formula  functional  remark  result
crystalline Ir3Hf on amorphous Al2O3 with 2 O/nm² between them  DFT (r2SCAN)  a learned potential made the glass; this method failed its lab check  effective work function 5.114 eV
largely disordered AlIr on amorphous Al2O3 with 2 O/nm² between them  DFT (r2SCAN)  a learned potential made the glass; this method failed its lab check  effective work function 4.766 eV
MoRu electrode on SiO₂  DFT (r2SCAN)  a learned potential made the glass  effective work function 4.101 eV; work function of the parted electrode 4.228 eV
crystalline Lu electrode on Al₂O₃, interfacial oxygen 2 nm⁻²  DFT (r2SCAN)  a learned potential made the glass; this method failed its lab check  effective work function 3.209 eV
crystalline W electrode on HfO₂  DFT (r2SCAN)  a learned potential made the glass; this method failed its lab check  effective work function 3.946 eV
crystalline Hf₃MoN₄ electrode on HfSiO₄, interfacial oxygen 2 nm⁻²  DFT (r2SCAN)  a learned potential made the glass; this method failed its lab check  effective work function 4.351 eV
ScTi electrode on Al₂O₃  DFT (r2SCAN)  a learned potential made the glass; this method failed a lab check: effective work function on HfO₂  effective work function 3.540 eV
crystalline Ti3ZrC4 on amorphous HfO2 with 7 O/nm² between them  DFT (r2SCAN)  a learned potential made the glass; this method failed its lab check  effective work function 3.777 eV